Computed values

Compound  Functional  Remark  Formation energy [eV]
Y–vacancy pair in polar HfO2 (four-coordinated vacancy site, Δμ(O) = −4.15 eV)  VASP (PBEsol, Makov-Payne)  Fermi level 2 eV below the conduction edge  1.69